Relaxed structures from a DFT study of an O vacancy holding one H in amorphous In-W oxide (In:W = 5:1)

They can include metastable forms and reference structures, such as a clean host or a free molecule. Learned potentials proposed many of the starting structures, and made any amorphous part.

A periodic cell (In50O105W10), relaxed in r2SCAN:
165
Lattice="13.1623 0 0 0 13.1623 0 0 0 13.1623" pbc="T T T"
O 6.104 3.611 0.014
O 11.637 8.527 0.005
O 1.664 7.262 0.091
W 11.797 1.234 0.216
O 0.913 10.114 0.161
In 9.6 7.408 0.458
O 8.661 11.897 0.636
O 3.289 12.052 0.561
O 11.191 5.941 0.696
In 4.521 2.491 0.839
In 7.32 10.065 1.007
O 3.317 4.4 1.059
W 12.335 9.766 1.144
O 6.249 0.718 1.23
O 8.188 5.889 1.22
W 5.385 6.759 1.179
O 6.624 8.025 1.217
O 2.242 1.842 1.289
In 1.216 3.821 1.46
O 12.564 2.626 1.555
O 3.921 7.484 1.801
O 11.016 0.621 1.851
In 4.93 12.416 1.902
O 10.798 10.259 2.005
In 2.024 11.162 2.026
In 1.801 7.584 2.203
O 12.963 8.43 2.246
O 5.656 10.506 2.187
O 7.63 3.168 2.332
O 5.645 5.366 2.309
O 0.015 11.182 2.438
O 0.74 5.807 2.505
In 9.622 12.16 2.472
W 8.264 4.8 2.623
In 11.706 6.202 2.688
O 10.126 7.582 2.715
O 4.599 2.284 2.905
O 2.391 9.385 3.046
O 9.976 4.545 3.104
O 8.277 10.321 3.086
O 3.23 12.582 3.162
In 6.95 1.392 3.27
In 4.003 4.274 3.299
In 2.385 1.395 3.351
In 12.072 1.781 3.351
O 1.938 3.502 3.475
O 8.773 0.409 3.728
In 10.031 9.315 3.836
O 5.955 12.746 3.872
O 0.484 0.72 4.118
O 7.543 5.512 4.08
In 6.468 10.655 4.112
O 3.127 6.033 4.218
O 10.594 11.547 4.293
O 12.195 5.073 4.385
In 12.691 11.378 4.516
In 1.1 5.183 4.616
O 10.983 2.104 5.013
In 2.699 9.709 5.047
O 6.689 2.396 5.062
O 1.531 11.514 5.138
In 4.318 12.792 5.197
In 10.652 4.171 5.319
O 12.272 9.37 5.268
O 4.551 10.709 5.263
O 2.979 1.167 5.405
O 4.498 4.307 5.445
O 0.851 7.236 5.384
O 4.19 8.142 5.37
In 10.076 0.2 5.469
In 6.809 4.38 5.731
W 4.156 6.422 5.817
O 9.437 8.763 5.759
O 7.034 9.838 6.017
In 1.092 0.147 6.204
O 8.868 4.291 6.193
O 1.482 4.061 6.3
O 5.864 6.216 6.344
O 12.075 12.708 6.269
W 13.079 8.271 6.519
In 3.234 2.918 6.733
O 1.621 9.293 6.784
O 5.773 12.615 6.795
O 8.648 0.478 6.907
In 6.84 1.449 6.867
O 11.767 7.095 6.881
W 8.544 9.489 7.124
O 3.127 6.411 7.241
In 5.366 10.425 7.267
O 11.341 4.129 7.381
O 4.763 1.62 7.501
O 1.47 1.699 7.605
In 0.069 3.299 7.647
O 9.653 10.822 7.576
O 7.004 3.475 7.751
O 3.671 11.942 7.781
O 12.358 9.833 7.996
O 0.983 12.175 8.104
In 9.151 3.805 8.189
O 8.407 8.207 8.311
In 11.948 11.877 8.28
In 2.205 10.427 8.449
O 7.2 10.666 8.443
O 3.707 3.993 8.546
O 0.391 7.804 8.458
O 4.121 9.366 8.546
W 4.842 0.02 8.587
In 11.645 5.884 8.714
In 8.471 12.467 8.693
O 6.64 0.477 8.936
O 10.393 13.095 8.918
In 5.74 4.512 9.037
O 0.479 4.932 8.965
In 2.403 5.65 9.091
O 9.535 5.613 9.133
O 5.939 6.512 9.316
In 1.21 0.655 9.522
O 3.499 0.834 9.514
O 12.727 2.327 9.452
O 11.02 7.796 9.547
W 12.423 8.838 9.677
O 9.748 2.899 9.956
O 5.119 11.887 10.03
In 7.93 6.945 10.07
In 4.749 8.062 10.143
O 1.087 9.987 10.184
O 12.615 12.877 10.249
In 11.065 1.324 10.276
O 11.55 10.266 10.507
In 3.609 2.654 10.623
O 5.576 3.163 10.575
O 7.531 4.636 10.567
O 2.93 7.073 10.558
In 6.797 10.573 10.581
O 6.679 8.583 10.789
In 0.311 3.722 10.95
O 2.558 4.439 10.883
O 11.883 5.25 10.898
O 8.464 11.803 10.885
O 1.611 1.984 11.145
O 0.061 7.861 11.089
In 9.882 4.738 11.195
O 2.092 12.329 11.263
O 7.439 1.502 11.531
O 3.848 9.447 11.607
In 0.145 11.448 11.588
O 9.18 6.654 11.714
In 1.934 8.704 11.732
W 7.185 3.277 11.812
In 3.997 11.476 11.802
O 11.964 2.61 12.203
In 9.92 10.918 12.15
O 10.534 0.478 12.32
O 4.131 1.395 12.315
In 2.857 5.653 12.506
O 8.781 3.622 12.608
In 12.668 6.464 12.553
O 6.109 11.325 12.558
In 2.189 0.684 12.747
O 4.943 6.33 12.651
In 7.333 13.055 12.713
O 0.77 4.748 12.796
O 8.853 9.299 12.997
O 11.76 11.198 13.006
O 0.091 0.24 13.138

A periodic cell (HIn50O104W10, charge +1), relaxed in r2SCAN:
165
Lattice="13.1623 0 0 0 13.1623 0 0 0 13.1623" pbc="T T T"
O 6.096 3.601 0.032
O 11.584 8.596 0
O 0.67 10.165 0.035
O 1.682 7.283 0.109
W 11.79 1.194 0.22
In 9.564 7.424 0.447
O 3.223 11.993 0.625
O 11.179 5.978 0.679
O 8.626 11.912 0.666
In 4.523 2.461 0.841
O 3.305 4.391 1.046
In 7.301 10.073 1.009
O 6.235 0.73 1.239
O 8.176 5.887 1.219
W 5.42 6.758 1.154
O 6.662 8.021 1.179
W 12.365 9.695 1.2
O 2.199 1.824 1.293
In 1.203 3.811 1.444
O 12.546 2.595 1.525
O 3.972 7.503 1.79
O 11.032 0.578 1.867
In 4.946 12.392 1.88
O 10.816 10.32 1.95
In 1.878 7.526 2.241
O 5.633 10.475 2.2
O 5.662 5.365 2.29
O 12.968 8.416 2.28
In 2.037 11.255 2.256
O 7.618 3.165 2.351
O 0.006 11.182 2.415
O 0.708 5.814 2.491
In 9.582 12.177 2.497
W 8.236 4.804 2.629
In 11.657 6.154 2.686
O 10.144 7.615 2.684
O 4.569 2.307 2.909
O 9.956 4.563 3.099
O 2.366 9.366 3.066
O 8.266 10.325 3.078
O 3.305 12.646 3.203
In 6.943 1.392 3.289
In 12.097 1.759 3.346
In 3.989 4.311 3.261
In 2.427 1.445 3.367
O 1.918 3.525 3.457
O 8.78 0.443 3.755
In 10.01 9.327 3.82
O 5.992 12.724 3.863
O 0.525 0.722 4.1
O 7.529 5.518 4.093
In 6.451 10.626 4.119
O 3.095 6.07 4.174
O 10.566 11.528 4.296
O 12.183 5.06 4.385
In 12.653 11.357 4.527
In 1.087 5.185 4.611
O 11.016 2.093 5.011
O 1.524 11.492 5.031
O 6.624 2.383 5.081
In 2.717 9.678 5.072
In 4.382 12.824 5.215
In 10.647 4.149 5.32
O 4.217 8.132 5.334
O 12.26 9.364 5.277
O 4.547 10.722 5.282
O 3 1.167 5.42
O 4.466 4.338 5.405
O 0.837 7.235 5.395
In 10.072 0.214 5.483
In 6.792 4.372 5.734
O 9.438 8.766 5.75
W 4.149 6.415 5.804
O 7.038 9.84 6.024
In 1.118 0.13 6.171
O 8.853 4.222 6.175
O 12.08 12.701 6.247
O 1.484 4.065 6.292
O 5.843 6.202 6.366
W 13.07 8.269 6.527
In 3.234 2.918 6.736
O 1.599 9.316 6.789
O 5.805 12.62 6.818
O 8.679 0.528 6.949
In 6.852 1.463 6.895
O 11.757 7.101 6.901
W 8.559 9.5 7.118
O 3.105 6.435 7.215
In 5.386 10.441 7.281
O 11.332 4.127 7.38
O 4.766 1.619 7.516
O 9.661 10.846 7.55
O 1.464 1.693 7.579
In 0.066 3.301 7.627
O 6.993 3.487 7.762
O 3.683 11.954 7.784
O 12.331 9.834 8.026
O 0.987 12.172 8.08
In 9.143 3.798 8.187
O 8.433 8.225 8.314
In 11.952 11.886 8.255
In 2.234 10.435 8.447
O 3.71 4.011 8.521
O 0.394 7.803 8.467
O 4.132 9.364 8.535
O 7.219 10.676 8.458
W 4.846 0.029 8.608
In 11.632 5.877 8.719
In 8.472 12.473 8.711
O 6.642 0.485 8.962
O 0.47 4.932 8.958
O 10.401 13.067 8.96
In 5.727 4.513 9.055
In 2.401 5.636 9.069
O 9.525 5.613 9.126
O 5.949 6.514 9.314
O 12.743 2.319 9.431
In 1.217 0.672 9.499
O 3.49 0.84 9.524
O 11.017 7.809 9.575
W 12.436 8.825 9.684
O 9.752 2.898 9.956
O 5.113 11.889 10.049
In 7.931 6.96 10.057
In 4.76 8.061 10.133
O 1.122 9.957 10.161
O 12.628 12.884 10.246
In 11.076 1.336 10.274
O 2.945 7.048 10.546
O 5.546 3.178 10.606
O 7.524 4.624 10.571
O 11.643 10.261 10.616
In 6.795 10.582 10.596
In 3.598 2.623 10.68
O 6.679 8.592 10.79
In 0.318 3.711 10.936
O 2.545 4.417 10.873
O 11.871 5.226 10.896
O 8.458 11.808 10.924
O 0.072 7.832 11.096
O 1.595 1.954 11.176
In 9.859 4.74 11.189
O 2.109 12.311 11.267
O 7.428 1.51 11.526
In 0.17 11.431 11.518
O 3.847 9.439 11.608
O 9.166 6.657 11.708
In 1.953 8.659 11.69
W 7.178 3.28 11.825
In 3.991 11.469 11.84
O 11.997 2.528 12.162
In 9.919 10.942 12.21
O 4.109 1.329 12.347
O 10.49 0.45 12.373
In 2.86 5.646 12.493
In 12.663 6.44 12.537
O 8.776 3.621 12.619
O 4.948 6.321 12.638
O 6.083 11.343 12.59
In 7.325 13.067 12.712
In 2.146 0.636 12.779
O 0.766 4.747 12.787
H 11.533 11.248 12.949
O 8.833 9.321 12.991
O 0.011 0.08 13.13

A periodic cell (HIn50O104W10, charge +1), relaxed in HSE06:
165
Lattice="13.1623 0 0 0 13.1623 0 0 0 13.1623" pbc="T T T"
O 6.109 3.593 0.035
O 0.594 10.216 0.027
O 1.698 7.296 0.073
W 11.8 1.222 0.203
In 9.56 7.409 0.432
O 3.206 11.991 0.647
O 11.21 6.031 0.683
O 8.604 11.905 0.662
In 4.495 2.518 0.851
In 7.266 10.062 1.024
O 3.288 4.396 1.052
O 8.201 5.876 1.235
W 5.37 6.764 1.212
O 6.613 8.012 1.244
W 12.327 9.726 1.177
O 6.224 0.713 1.267
O 2.17 1.833 1.298
O 12.536 2.607 1.535
In 1.195 3.82 1.453
O 11.038 0.58 1.84
O 3.927 7.498 1.849
O 10.789 10.342 1.95
In 4.913 12.409 1.897
In 1.828 7.585 2.182
O 12.949 8.445 2.23
O 5.619 10.507 2.206
O 7.66 3.142 2.343
O 5.623 5.372 2.326
In 2 11.298 2.308
O 13.138 11.189 2.432
O 0.718 5.857 2.513
In 9.6 12.173 2.472
W 8.288 4.771 2.615
In 11.669 6.176 2.692
O 10.152 7.619 2.681
O 4.543 2.329 2.904
O 10 4.544 3.076
O 2.335 9.389 3.066
O 8.228 10.33 3.068
O 3.289 12.677 3.211
In 6.972 1.377 3.287
In 12.088 1.73 3.326
In 3.987 4.309 3.315
In 2.428 1.48 3.373
O 1.919 3.558 3.455
O 8.791 0.416 3.731
In 9.935 9.32 3.788
O 5.98 12.737 3.877
O 0.543 0.793 4.11
O 7.571 5.463 4.068
In 6.433 10.65 4.117
O 3.123 6.039 4.249
O 10.547 11.506 4.294
O 12.184 5.098 4.398
In 12.62 11.299 4.546
In 1.088 5.196 4.628
O 10.997 2.077 4.974
O 1.491 11.497 4.998
O 6.671 2.366 5.078
In 2.708 9.685 5.064
In 4.379 12.838 5.216
In 10.679 4.13 5.32
O 12.299 9.339 5.318
O 4.524 10.739 5.278
O 3.006 1.171 5.425
O 4.187 8.133 5.388
In 10.062 0.201 5.463
O 4.499 4.31 5.452
O 0.863 7.214 5.465
In 6.821 4.356 5.725
O 9.403 8.777 5.725
W 4.178 6.415 5.825
O 7.016 9.844 6.006
In 1.103 0.137 6.139
O 8.886 4.211 6.171
O 12.074 12.689 6.224
O 1.505 4.065 6.3
O 5.892 6.214 6.288
W 13.096 8.259 6.565
In 3.251 2.911 6.748
O 1.612 9.339 6.784
O 5.78 12.617 6.821
O 8.664 0.476 6.923
In 6.858 1.447 6.895
O 11.784 7.107 6.943
W 8.53 9.489 7.101
O 3.196 6.395 7.271
In 5.375 10.439 7.263
O 11.366 4.13 7.372
O 4.786 1.61 7.525
O 9.634 10.811 7.544
O 1.448 1.688 7.56
In 0.093 3.318 7.641
O 7.013 3.482 7.75
O 3.698 11.944 7.819
O 12.334 9.85 8.047
O 1.002 12.183 8.057
In 9.155 3.809 8.175
In 11.979 11.901 8.235
O 8.413 8.211 8.281
In 2.237 10.436 8.439
O 7.203 10.665 8.435
O 0.427 7.844 8.485
O 4.138 9.368 8.522
W 4.857 0.017 8.613
O 3.727 3.971 8.557
In 11.637 5.868 8.724
In 8.487 12.441 8.696
O 6.655 0.45 8.949
O 10.411 13.05 8.943
O 0.491 4.938 8.977
In 5.752 4.477 9.062
In 2.432 5.597 9.086
O 9.533 5.612 9.117
O 5.962 6.476 9.323
O 12.752 2.327 9.433
In 1.228 0.683 9.475
O 3.511 0.843 9.515
O 11.046 7.812 9.571
W 12.441 8.841 9.689
O 9.781 2.896 9.92
In 7.927 6.962 10.044
In 4.77 8.054 10.083
O 5.11 11.908 10.075
In 11.086 1.329 10.243
O 1.139 9.961 10.155
O 12.65 12.884 10.212
O 2.98 7.028 10.523
O 5.557 3.167 10.624
O 7.537 4.579 10.561
O 11.677 10.254 10.629
In 6.774 10.591 10.576
In 3.608 2.617 10.678
O 6.671 8.602 10.735
In 0.331 3.703 10.94
O 2.557 4.408 10.899
O 11.861 5.21 10.889
O 8.463 11.755 10.901
O 1.611 1.945 11.149
O 0.071 7.838 11.102
In 9.843 4.732 11.159
O 2.124 12.315 11.292
In 0.19 11.446 11.493
O 7.422 1.494 11.568
In 1.975 8.62 11.625
O 3.842 9.433 11.573
O 9.151 6.644 11.692
W 7.179 3.26 11.834
In 3.978 11.444 11.863
O 12.051 2.554 12.177
In 9.865 10.9 12.229
O 10.503 0.531 12.346
O 4.091 1.378 12.379
In 2.859 5.637 12.509
In 12.66 6.422 12.503
O 8.778 3.614 12.596
O 6.074 11.332 12.583
O 4.92 6.33 12.702
In 7.286 13.057 12.746
In 2.148 0.651 12.781
O 0.767 4.756 12.792
H 11.451 11.298 12.934
O 8.786 9.293 13.021
O 0.004 0.104 13.105
O 11.527 8.652 13.155

A periodic cell (In50O105W10), relaxed in HSE06:
165
Lattice="13.1623 0 0 0 13.1623 0 0 0 13.1623" pbc="T T T"
O 6.114 3.595 0.017
O 11.615 8.563 0.001
O 1.673 7.277 0.075
W 11.809 1.271 0.204
O 0.879 10.131 0.155
In 9.594 7.388 0.444
O 8.669 11.885 0.62
O 3.283 12.047 0.575
O 11.213 5.983 0.699
In 4.476 2.556 0.843
In 7.303 10.056 1.012
O 3.294 4.42 1.057
W 12.324 9.783 1.122
O 8.207 5.876 1.237
W 5.346 6.77 1.226
O 6.265 0.691 1.262
O 2.219 1.859 1.29
O 6.589 8.019 1.263
In 1.207 3.842 1.466
O 12.563 2.642 1.571
O 11.021 0.637 1.827
O 3.891 7.492 1.847
In 4.914 12.431 1.91
O 10.794 10.273 1.997
In 2.005 11.196 2.056
In 1.771 7.625 2.168
O 12.953 8.463 2.222
O 5.654 10.533 2.185
O 7.665 3.15 2.331
O 5.607 5.377 2.338
O 0.002 11.198 2.442
In 9.65 12.159 2.441
O 0.74 5.846 2.527
W 8.302 4.773 2.617
In 11.709 6.213 2.694
O 10.135 7.583 2.707
O 4.572 2.308 2.891
O 2.364 9.406 3.05
O 10.004 4.532 3.093
O 8.247 10.326 3.068
O 3.224 12.613 3.159
In 6.985 1.373 3.269
In 12.073 1.757 3.336
In 4.002 4.275 3.347
In 2.395 1.431 3.352
O 1.942 3.538 3.47
O 8.789 0.382 3.702
In 9.962 9.309 3.792
O 5.953 12.752 3.881
O 0.512 0.794 4.128
O 7.569 5.463 4.064
In 6.453 10.671 4.105
O 3.144 6.014 4.277
O 10.585 11.53 4.281
O 12.192 5.1 4.398
In 12.668 11.322 4.524
In 1.096 5.188 4.633
O 10.969 2.085 4.98
In 2.687 9.724 5.045
O 6.713 2.375 5.06
O 1.501 11.522 5.111
In 4.322 12.807 5.189
In 10.68 4.146 5.322
O 12.316 9.352 5.311
O 4.529 10.725 5.261
In 10.068 0.185 5.448
O 2.992 1.172 5.408
O 4.159 8.143 5.419
O 4.516 4.287 5.482
O 0.869 7.211 5.455
In 6.827 4.36 5.724
O 9.399 8.776 5.725
W 4.175 6.425 5.837
O 7.006 9.839 5.996
In 1.083 0.154 6.173
O 8.891 4.258 6.184
O 12.073 12.697 6.242
O 1.496 4.052 6.305
O 5.897 6.226 6.275
W 13.102 8.262 6.558
In 3.246 2.91 6.749
O 1.629 9.318 6.784
O 5.744 12.618 6.797
O 8.634 0.431 6.878
In 6.844 1.433 6.867
O 11.788 7.105 6.924
W 8.512 9.475 7.099
O 3.204 6.377 7.291
In 5.349 10.424 7.252
O 11.372 4.13 7.376
O 4.78 1.614 7.519
O 1.453 1.69 7.593
O 9.62 10.787 7.558
In 0.094 3.311 7.665
O 7.014 3.473 7.74
O 3.687 11.93 7.827
O 12.352 9.851 8.027
O 1 12.184 8.084
In 9.153 3.814 8.178
O 8.383 8.19 8.273
In 11.98 11.894 8.253
O 7.181 10.651 8.418
O 0.421 7.848 8.475
O 4.119 9.37 8.538
In 2.2 10.424 8.453
W 4.851 0.011 8.593
O 3.719 3.964 8.575
In 11.643 5.872 8.719
In 8.486 12.431 8.672
O 6.654 0.439 8.92
O 10.402 13.075 8.892
In 5.756 4.481 9.047
O 0.496 4.937 8.984
In 2.428 5.623 9.113
O 9.533 5.612 9.121
O 5.939 6.478 9.334
In 1.219 0.654 9.51
O 3.518 0.834 9.513
O 12.732 2.331 9.46
O 11.051 7.788 9.544
W 12.424 8.85 9.687
O 9.772 2.895 9.917
In 7.915 6.948 10.057
In 4.745 8.063 10.11
O 5.123 11.91 10.062
In 11.068 1.312 10.238
O 1.082 9.997 10.189
O 12.627 12.867 10.219
O 11.552 10.236 10.54
In 3.614 2.648 10.625
O 5.582 3.148 10.591
O 7.536 4.591 10.557
O 2.947 7.064 10.553
In 6.785 10.585 10.564
O 6.664 8.596 10.738
O 2.572 4.431 10.906
O 11.867 5.237 10.891
O 8.488 11.742 10.855
In 0.319 3.719 10.955
O 1.621 1.978 11.122
O 0.062 7.863 11.095
In 9.859 4.732 11.161
O 2.089 12.333 11.29
O 7.434 1.483 11.568
O 3.829 9.453 11.577
In 0.135 11.463 11.59
O 9.157 6.641 11.697
In 1.933 8.698 11.711
W 7.182 3.253 11.818
In 3.986 11.466 11.816
O 12.011 2.651 12.233
In 9.903 10.866 12.154
O 10.558 0.552 12.291
O 4.111 1.438 12.346
In 2.851 5.661 12.511
In 12.66 6.453 12.524
O 8.779 3.614 12.582
O 6.115 11.316 12.552
In 2.188 0.7 12.748
O 4.92 6.341 12.707
In 7.318 13.041 12.748
O 0.769 4.766 12.795
O 8.832 9.274 13.023
O 11.735 11.222 12.994
O 0.087 0.27 13.124

A periodic cell (HIn50O104W10, net moment 1 μB), relaxed in r2SCAN:
165
Lattice="13.1623 0 0 0 13.1623 0 0 0 13.1623" pbc="T T T"
O 8.88 9.206 0.027
O 6.079 3.693 0.116
O 1.723 7.232 0.141
O 0.975 10.077 0.106
W 11.741 1.272 0.235
O 3.31 12.068 0.518
O 11.17 6.057 0.706
In 9.46 7.341 0.693
In 4.573 2.396 0.851
O 8.341 11.998 0.92
In 7.324 10.118 1.014
O 3.279 4.334 1.074
W 12.382 9.758 1.102
O 6.188 0.803 1.211
O 8.071 5.838 1.234
O 2.116 1.777 1.287
W 5.406 6.756 1.266
O 6.643 8.024 1.312
In 1.174 3.765 1.446
O 12.46 2.664 1.575
In 4.989 12.398 1.847
O 11.025 0.591 1.889
O 3.948 7.506 1.872
O 10.851 10.296 1.879
In 2.102 11.106 1.945
O 12.91 8.355 2.112
O 5.634 10.474 2.2
In 1.833 7.493 2.259
O 0.063 11.153 2.305
O 7.609 3.117 2.367
O 5.605 5.357 2.41
O 0.685 5.769 2.508
In 9.601 12.181 2.486
W 8.238 4.742 2.644
In 11.697 6.183 2.714
O 10.137 7.584 2.81
O 4.47 2.231 2.923
O 2.295 9.35 3.035
O 9.966 4.516 3.056
O 8.315 10.284 3.131
O 3.255 12.521 3.126
In 2.352 1.319 3.327
In 6.98 1.318 3.278
In 3.921 4.22 3.272
In 12.062 1.752 3.366
O 1.823 3.427 3.478
O 8.819 0.43 3.813
In 10.09 9.368 3.862
O 5.965 12.715 3.864
O 0.422 0.569 4.076
O 7.578 5.467 4.114
In 6.495 10.626 4.107
O 3.045 5.991 4.166
O 10.655 11.54 4.236
O 12.138 5.098 4.434
In 12.751 11.477 4.413
In 1.049 5.126 4.611
O 6.627 2.388 5.035
In 2.743 9.709 5.001
O 11.051 2.1 5.076
O 1.554 11.498 5.142
O 12.297 9.387 5.152
In 4.3 12.773 5.172
In 10.623 4.143 5.344
O 0.825 7.234 5.275
O 4.164 8.085 5.259
O 4.584 10.685 5.256
O 2.912 1.123 5.391
O 4.421 4.293 5.423
In 10.109 0.195 5.534
In 6.759 4.353 5.733
W 4.111 6.383 5.766
O 9.5 8.855 5.8
O 7.09 9.866 6.025
In 1.083 0.103 6.247
O 8.828 4.202 6.198
O 1.423 4.044 6.313
O 5.819 6.187 6.302
O 12.068 12.659 6.285
W 13.098 8.306 6.405
In 3.17 2.904 6.726
O 1.64 9.272 6.717
In 6.802 1.458 6.845
O 5.763 12.632 6.779
O 8.61 0.489 6.906
O 11.802 7.158 6.887
O 3.094 6.403 7.197
W 8.596 9.559 7.168
In 5.427 10.482 7.256
O 4.702 1.642 7.442
O 11.302 4.159 7.403
O 1.421 1.682 7.618
In 0.018 3.284 7.668
O 9.747 10.849 7.667
O 3.611 12.013 7.679
O 6.952 3.5 7.772
O 12.487 9.773 7.929
O 0.934 12.152 8.142
In 9.114 3.818 8.214
O 8.478 8.237 8.317
In 11.89 11.812 8.317
O 0.56 7.701 8.372
In 2.244 10.466 8.364
O 7.255 10.703 8.419
O 4.134 9.405 8.463
W 4.791 0.056 8.56
O 3.658 4.004 8.55
In 11.627 5.905 8.704
In 8.456 12.581 8.743
O 10.415 0.037 8.831
O 6.556 0.579 8.91
In 5.676 4.569 9.016
O 0.442 4.937 8.97
In 2.362 5.69 9.088
O 9.52 5.667 9.123
O 5.905 6.574 9.218
In 1.15 0.644 9.548
O 3.465 0.871 9.509
O 12.684 2.332 9.469
O 11.201 7.829 9.643
W 12.75 8.755 9.577
O 5.074 11.875 9.925
O 9.719 2.95 9.989
In 7.863 6.955 10.008
In 4.75 8.135 10.077
O 1.203 9.912 10.129
In 11.018 1.333 10.305
O 12.552 12.874 10.287
O 11.773 10.198 10.429
In 3.568 2.685 10.623
O 7.513 4.795 10.599
O 2.999 7.073 10.551
In 6.859 10.633 10.589
O 5.502 3.38 10.682
O 6.689 8.626 10.742
O 8.263 12.108 10.8
O 2.497 4.464 10.885
O 11.855 5.281 10.918
In 0.283 3.735 10.954
O 1.573 1.991 11.143
O 0.24 7.769 11.071
In 9.848 4.835 11.18
O 2.026 12.306 11.257
In 10.016 9.126 11.381
O 7.352 1.672 11.62
O 3.898 9.486 11.579
In 0.053 11.421 11.612
O 9.292 6.932 11.666
In 2.034 8.689 11.796
In 4.012 11.525 11.754
W 7.122 3.423 11.876
O 11.983 2.618 12.197
O 4.064 1.417 12.291
O 10.387 0.614 12.423
In 2.885 5.616 12.534
O 6.084 11.378 12.528
O 8.744 3.808 12.627
In 12.684 6.472 12.556
In 7.491 13.053 12.59
In 2.125 0.669 12.729
O 4.952 6.327 12.742
O 0.739 4.749 12.815
O 11.645 8.69 12.937
H 11.909 11.147 12.967
O 13.139 0.197 13.11

A periodic cell (HIn50O104W10, net moment 1 μB), relaxed in HSE06:
165
Lattice="13.1623 0 0 0 13.1623 0 0 0 13.1623" pbc="T T T"
O 6.096 3.697 0.099
O 1.717 7.231 0.113
O 8.84 9.165 0.051
O 0.963 10.078 0.104
W 11.759 1.293 0.214
O 3.31 12.063 0.529
O 11.21 6.104 0.717
In 9.478 7.326 0.69
In 4.59 2.427 0.874
O 8.336 11.989 0.903
In 7.317 10.112 1.031
O 3.271 4.332 1.091
W 12.374 9.789 1.079
O 6.172 0.806 1.242
O 2.086 1.775 1.299
O 8.112 5.832 1.259
W 5.352 6.765 1.309
O 6.591 8.014 1.359
In 1.174 3.763 1.459
O 12.463 2.662 1.583
O 11.016 0.6 1.849
O 3.897 7.5 1.918
O 10.854 10.338 1.854
In 4.974 12.413 1.857
In 2.087 11.136 1.962
O 12.902 8.398 2.092
In 1.783 7.552 2.208
O 5.64 10.504 2.201
O 0.059 11.175 2.304
O 7.654 3.099 2.357
O 5.574 5.366 2.427
In 9.617 12.178 2.45
O 0.696 5.814 2.535
W 8.278 4.718 2.639
In 11.713 6.207 2.729
O 10.163 7.605 2.804
O 4.441 2.256 2.928
O 2.283 9.374 3.036
O 9.996 4.513 3.054
O 8.296 10.292 3.124
O 3.249 12.547 3.123
In 2.344 1.341 3.332
In 7.009 1.305 3.276
In 12.052 1.722 3.344
In 3.91 4.223 3.31
O 1.817 3.452 3.481
O 8.829 0.398 3.787
In 10.051 9.376 3.846
O 5.963 12.723 3.873
O 0.426 0.601 4.084
O 7.595 5.42 4.095
In 6.485 10.644 4.104
O 3.064 5.962 4.239
O 10.653 11.524 4.218
O 12.141 5.122 4.445
In 12.738 11.445 4.417
In 1.049 5.14 4.63
O 11.022 2.088 5.03
O 6.676 2.37 5.035
In 2.725 9.711 5.003
O 1.53 11.501 5.127
O 12.32 9.386 5.192
O 4.556 10.695 5.246
In 4.296 12.78 5.156
In 10.653 4.127 5.349
O 0.829 7.229 5.337
O 4.13 8.081 5.321
O 2.914 1.118 5.391
In 10.097 0.187 5.511
O 4.448 4.269 5.46
In 6.782 4.335 5.73
W 4.129 6.377 5.794
O 9.459 8.864 5.776
O 7.056 9.864 6.006
In 1.073 0.11 6.223
O 8.859 4.205 6.197
O 1.442 4.038 6.318
O 5.851 6.188 6.252
O 12.054 12.663 6.264
W 13.105 8.31 6.441
In 3.186 2.898 6.737
O 1.637 9.294 6.725
In 6.803 1.437 6.843
O 5.729 12.629 6.775
O 8.601 0.446 6.886
O 11.81 7.171 6.915
W 8.554 9.542 7.149
O 3.158 6.365 7.247
In 5.398 10.473 7.234
O 4.714 1.631 7.445
O 11.342 4.16 7.396
O 1.408 1.677 7.606
In 0.051 3.3 7.687
O 9.696 10.817 7.658
O 3.622 11.994 7.722
O 6.971 3.492 7.759
O 12.469 9.8 7.958
O 0.949 12.164 8.119
In 9.123 3.829 8.203
O 8.434 8.217 8.28
In 11.915 11.835 8.287
O 0.549 7.752 8.39
In 2.233 10.458 8.375
O 7.219 10.684 8.394
O 4.131 9.409 8.464
W 4.792 0.043 8.559
O 3.678 3.975 8.582
In 11.64 5.9 8.701
In 8.458 12.54 8.722
O 10.412 13.161 8.835
O 6.561 0.541 8.888
In 5.701 4.536 9.02
O 0.468 4.942 8.99
In 2.397 5.656 9.115
O 9.533 5.662 9.114
O 5.904 6.537 9.238
In 1.165 0.647 9.532
O 3.486 0.88 9.501
O 12.691 2.337 9.475
O 11.202 7.82 9.625
W 12.712 8.774 9.595
O 9.74 2.943 9.953
In 7.856 6.953 10.002
O 5.064 11.899 9.954
In 4.74 8.122 10.051
O 1.194 9.924 10.136
In 11.026 1.322 10.269
O 12.576 12.866 10.253
O 3 7.07 10.537
O 11.768 10.188 10.462
In 3.589 2.683 10.628
O 7.523 4.769 10.586
In 6.814 10.63 10.559
O 5.54 3.336 10.671
O 6.669 8.627 10.701
O 8.237 12.074 10.774
O 2.525 4.456 10.916
O 11.855 5.266 10.913
In 0.297 3.724 10.96
O 1.591 1.986 11.118
In 9.845 4.834 11.147
O 0.212 7.787 11.081
O 2.037 12.318 11.28
In 9.969 9.146 11.406
O 3.877 9.477 11.556
In 0.073 11.43 11.594
O 7.378 1.658 11.669
O 9.284 6.926 11.652
In 2.023 8.676 11.768
In 3.996 11.5 11.77
W 7.136 3.407 11.872
O 12.009 2.649 12.219
O 4.053 1.472 12.326
O 10.441 0.633 12.369
In 12.691 6.448 12.531
O 6.075 11.363 12.515
O 8.753 3.816 12.598
In 2.877 5.603 12.563
In 7.479 13.01 12.563
In 2.138 0.692 12.73
O 0.745 4.743 12.823
O 4.915 6.337 12.79
O 11.615 8.749 12.938
H 11.94 11.201 12.964
O 13.152 0.233 13.095
